First-principles data

We ran GGA-PBE on orthorhombic BOs2Ta (Cmcm) and found that its volume per atom is 13.0 A^3/atom. We ran HSE on TlOF (Fddd) and found that its theoretical E_gap is 0.68 eV. When monoclinic Ba2O6SiTi (P21/m) is calculated with r2SCAN+U, the crystal density is 4.36 g cm⁻³ and the energy above the convex hull of competing phases is 78 meV atom⁻¹. When orthorhombic H3OsZr (Cmcm) is calculated with r²SCAN, the crystal density is 10.51 g cm⁻³, the energy above the convex hull of competing phases is -2 meV atom⁻¹, the cohesive energy is 4.55 eV/atom and the Fermi-level density of states is 0.19 per eV per atom. When monoclinic Cr2CsF6 (C2/m) is calculated with r2SCAN+U, the crystal density is 4.04 g cm⁻³ and the energy above the convex hull of competing phases is -2 meV atom⁻¹. When BaI2·2H2O (C2/c) is calculated with r2SCAN+rVV10, the net magnetization is 0.00 μB/atom. When tetragonal CuLi2RbS2 (I4/mmm) is calculated with r2SCAN+rVV10, the net magnetization is 0.00 μB/atom. When PdCrCl6 (P2/c) is calculated with r2SCAN+U (remark: the magnetic order is undecided), the net magnetization is 0.00 μB/atom. When Ce2Cr4Al3C3 (C2/m) is calculated with r²SCAN, the volume per atom is 14.3 A^3/atom. We ran r2SCAN+rVV10 on AlSe (P63/mmc) and found that its theoretical smallest direct band-gap energy Eg,dir is 2.66 eV. We ran r2SCAN+U on MnCl3 (C2/m) and found that its E_f is -1.25 eV/atom. When Sc3Mg2NiPb3 (P63/mcm) is calculated with r²SCAN, the net magnetization is 0.00 μB/atom. When ZrNiSb (Pnma) is calculated with r²SCAN, the crystal density is 8.45 g cm⁻³, the energy above the convex hull of competing phases is 5 meV atom⁻¹, the cohesive energy is 4.98 eV/atom and the Fermi-level density of states is 0.48 per eV per atom. When tetragonal Na4Se4Si (P-421c) is calculated with r2SCAN+rVV10, the crystal density is 3.25 g cm⁻³, the energy above the convex hull of competing phases is 16 meV atom⁻¹ and the cohesive energy is 3.36 eV/atom. When U2VC3 (R-3m) is calculated with r²SCAN (remark: the magnetic order is undecided), the maximum atomic magnetic moment μ_max is 1.03 μ_B, the saturation magnetic polarisation Js is 0.00 T, the unsigned degree of spin polarisation at EF is 0.0 % and the ferromagnetic stabilization energy relative to the lowest competing magnetic order is -3 meV per magnetic atom. When cubic BeCr2Se4 (Fd-3m) is calculated with r²SCAN, the crystal density is 5.31 g cm⁻³, the energy above the convex hull of competing phases is 4 meV atom⁻¹ and the cohesive energy is 3.84 eV/atom.